{"compound": "hexagonal Y3AlN2", "space_group": "No. 194", "method": "r2SCAN+rVV10", "volumetric mass density [g/cm^3]": 4.87, "energy relative to competing phases [meV atom⁻¹]": 124, "cohesive energy E_c [eV/atom]": 5.80, "D(E_F) [per eV per atom]": 0.34}
{"compound": "Ca6TaO8", "space_group": "Fm-3m", "method": "DFT (r2SCAN)", "volumetric mass density [g/cm^3]": 4.28, "energy relative to competing phases [meV atom⁻¹]": 77, "cohesive energy E_c [eV/atom]": 6.03, "D(E_F) [per eV per atom]": 0.31}
{"compound": "Li2SnI6", "space_group": "P-31c", "method": "r2SCAN+rVV10", "volumetric mass density [g/cm^3]": 4.86, "energy relative to competing phases [meV atom⁻¹]": 50, "cohesive energy E_c [eV/atom]": 2.49}
{"compound": "LuCuO2", "space_group": "R-3m", "method": "r2SCAN+rVV10", "volumetric mass density [g/cm^3]": 7.84, "energy relative to competing phases [meV atom⁻¹]": 48, "cohesive energy E_c [eV/atom]": 6.21}
{"compound": "tetragonal ScVGe", "space_group": "No. 139", "method": "r2SCAN+rVV10", "volumetric mass density [g/cm^3]": 5.32, "energy relative to competing phases [meV atom⁻¹]": -11, "cohesive energy E_c [eV/atom]": 5.12, "D(E_F) [per eV per atom]": 0.50}
{"compound": "orthorhombic Ti6CrCo5", "space_group": "No. 65", "method": "DFT (r2SCAN)", "volumetric mass density [g/cm^3]": 6.60, "energy relative to competing phases [meV atom⁻¹]": 20, "cohesive energy E_c [eV/atom]": 4.92, "D(E_F) [per eV per atom]": 0.48}
{"compound": "tetragonal AgZn2AlTe4", "space_group": "No. 121", "method": "DFT (r2SCAN)", "volumetric mass density [g/cm^3]": 5.44, "energy relative to competing phases [meV atom⁻¹]": 5, "cohesive energy E_c [eV/atom]": 2.81}
{"compound": "petříčekite (CuSe2)", "method": "DFT (r2SCAN)", "volumetric mass density [g/cm^3]": 6.26, "energy relative to competing phases [meV atom⁻¹]": 2, "cohesive energy E_c [eV/atom]": 3.12, "D(E_F) [per eV per atom]": 0.47}
{"compound": "orthorhombic TmMnGe", "space_group": "No. 62", "method": "DFT (r2SCAN)", "volumetric mass density [g/cm^3]": 8.56, "energy relative to competing phases [meV atom⁻¹]": -18, "D(E_F) [per eV per atom]": 0.56}
{"compound": "triclinic Lu4Hf3O12", "space_group": "No. 2", "method": "r2SCAN+rVV10", "volumetric mass density [g/cm^3]": 10.03, "energy relative to competing phases [meV atom⁻¹]": -14, "cohesive energy E_c [eV/atom]": 7.73}
{"compound": "tetragonal La8In23", "space_group": "No. 123", "system": "without spin polarization", "method": "DFT (r2SCAN)", "volumetric mass density [g/cm^3]": 7.24, "cohesive energy E_c [eV/atom]": 3.36, "D(E_F) [per eV per atom]": 0.58}
{"compound": "trigonal Mg5Zn6", "space_group": "No. 156", "method": "DFT (r2SCAN)", "volumetric mass density [g/cm^3]": 4.52, "energy relative to competing phases [meV atom⁻¹]": 31, "cohesive energy E_c [eV/atom]": 1.68, "D(E_F) [per eV per atom]": 0.30}
{"compound": "rock-salt ZrC", "system": "without spin polarization", "experiment": "ZrC (NaCl type, Fm-3m): density 6.63 g/cm³ (theoretical density), cohesive energy 7.79 eV per atom", "method": "DFT (r2SCAN)", "volumetric mass density [g/cm^3]": 6.55, "cohesive energy E_c [eV/atom]": 7.65, "D(E_F) [per eV per atom]": 0.128}
{"compound": "Ho8Cu9Pb7", "space_group": "Fmm2", "system": "no spin", "method": "DFT (r2SCAN)", "volumetric mass density [g/cm^3]": 10.73, "D(E_F) [per eV per atom]": 0.35}
{"compound": "cubic Fe6NiGaN2", "space_group": "No. 225", "method": "DFT (r2SCAN)", "volumetric mass density [g/cm^3]": 7.55, "energy relative to competing phases [meV atom⁻¹]": 147, "cohesive energy E_c [eV/atom]": 4.55, "D(E_F) [per eV per atom]": 0.92}
{"compound": "tetragonal Hf4GaSi", "space_group": "No. 124", "method": "DFT (r2SCAN)", "volumetric mass density [g/cm^3]": 11.79, "energy relative to competing phases [meV atom⁻¹]": -2, "cohesive energy E_c [eV/atom]": 6.12, "D(E_F) [per eV per atom]": 0.59}
{"compound": "orthorhombic CaLa5Sn3", "space_group": "No. 62", "method": "DFT (r2SCAN)", "volumetric mass density [g/cm^3]": 5.78, "energy relative to competing phases [meV atom⁻¹]": 33, "cohesive energy E_c [eV/atom]": 4.22, "D(E_F) [per eV per atom]": 0.46}
{"compound": "cubic Pt6ZnSb", "space_group": "No. 225", "method": "DFT-PBEsol", "volumetric mass density [g/cm^3]": 18.29, "energy relative to competing phases [meV atom⁻¹]": 23, "D(E_F) [per eV per atom]": 0.61}
{"compound": "monoclinic Cu2In2SeS3", "space_group": "No. 5", "method": "r2SCAN+rVV10", "volumetric mass density [g/cm^3]": 5.09, "energy relative to competing phases [meV atom⁻¹]": 2, "cohesive energy E_c [eV/atom]": 3.79}
{"compound": "triclinic Cu31Ag9", "space_group": "No. 1", "method": "DFT (r2SCAN)", "volumetric mass density [g/cm^3]": 9.51, "energy relative to competing phases [meV atom⁻¹]": 90, "cohesive energy E_c [eV/atom]": 3.57, "D(E_F) [per eV per atom]": 0.27}
{"compound": "tetragonal Cu2BeGeTe4", "space_group": "No. 82", "method": "r2SCAN+rVV10", "volumetric mass density [g/cm^3]": 5.92, "energy relative to competing phases [meV atom⁻¹]": 10, "cohesive energy E_c [eV/atom]": 3.47}
{"compound": "orthorhombic HfAsSe", "space_group": "No. 71", "method": "DFT (r2SCAN)", "volumetric mass density [g/cm^3]": 9.14, "energy relative to competing phases [meV atom⁻¹]": 7, "cohesive energy E_c [eV/atom]": 5.14, "D(E_F) [per eV per atom]": 0.14}
{"compound": "Nb5Ga3B", "space_group": "P63/mcm", "method": "DFT (r2SCAN)", "volumetric mass density [g/cm^3]": 8.12, "energy relative to competing phases [meV atom⁻¹]": -18, "cohesive energy E_c [eV/atom]": 5.76, "D(E_F) [per eV per atom]": 0.31}
{"compound": "tetragonal SrGa3Ge", "space_group": "No. 107", "method": "r2SCAN+rVV10", "volumetric mass density [g/cm^3]": 5.79, "energy relative to competing phases [meV atom⁻¹]": 41, "cohesive energy E_c [eV/atom]": 3.44, "D(E_F) [per eV per atom]": 0.23}